| compound | symmetry | system | theory | remark | result |
|---|---|---|---|---|---|
| GaN | - | Mn_{Ga}, q = -1, S = 5/2, approximately C_3v symmetry | PBEsol on HSE06 geometries | - | total spin population on the Ga atoms 0.18 electrons; total spin population on the Mn atoms 4.34 electrons; total spin population on the N atoms 0.48 electrons |
| GaP | - | V_{P}, -2 charge state, S = 1/2, symmetry close to C2 | DD-PBE0 on HSE06 geometries | this charge is never the stable one | total spin population on the Ga atoms 0.61 electrons; total spin population on the P atoms 0.39 electrons |
| InGaZnO4 | P2/m | Hf_{In}–V_{In} center, q = -1, S = 1/2, roughly C1 symmetry, In position (6-fold O coordination, d_avg = 2.19 Å) plus In position (6-fold O coordination, d_avg = 2.19 Å), row-type Ga/Zn arrangement | DD-PBE0 on HSE06 geometries | - | total spin population on the Ga atoms 0.00 electrons; total spin population on the Hf atoms 0.00 electrons; total spin population on the In atoms -0.01 electrons; total spin population on the O atoms 1.00 electrons; total spin population on the Zn atoms 0.01 electrons |
| beta-Ga2O3 | C2/m | Mg on Ga's site next to interstitial H, charge +1, spin 1/2, on the Ga site with 6 O at a mean 2.00 Å, about C1 symmetry | HSE | - | total spin population on the Ga atoms -0.01 electrons; total spin population on the H atoms 0.00 electrons; total spin population on the Mg atoms 0.00 electrons; total spin population on the O atoms 1.02 electrons |
| alpha-quartz SiO2 | P3221 | Ga on Si's site next to N on O's site, charge -1, spin 1/2, about C1 symmetry | HSE | - | total spin population on the Ga atoms 0.00 electrons; total spin population on the N atoms 0.91 electrons; total spin population on the O atoms 0.07 electrons; total spin population on the Si atoms 0.02 electrons |
| HfZrO4 | Pc | Ga_{Hf}, polar orthorhombic phase, Hf and Zr in alternate (001) planes, charge +1, spin 1, about C1 symmetry | PBEsol on HSE06 geometries | a lower, rearranged state exists | total spin population on the Ga atoms -0.01 electrons; total spin population on the Hf atoms -0.02 electrons; total spin population on the O atoms 2.06 electrons; total spin population on the Zr atoms -0.03 electrons |
| rutile SnO2 | P42/mnm | Ga_{Sn}, charge +1, spin 1, about C2v symmetry | r²SCAN on HSE06 geometries | - | total spin population on the Ga atoms -0.01 electrons; total spin population on the O atoms 2.05 electrons; total spin population on the Sn atoms -0.04 electrons |
| Si | - | Ga_{Si}–Sn_{Si} center, q = 0, S = 1/2, approximately C_3v symmetry | DD-PBE0 on HSE06 geometries | probably depends on the cell's size | total spin population on the Ga atoms 0.11 electrons; total spin population on the Si atoms 0.75 electrons; total spin population on the Sn atoms 0.15 electrons |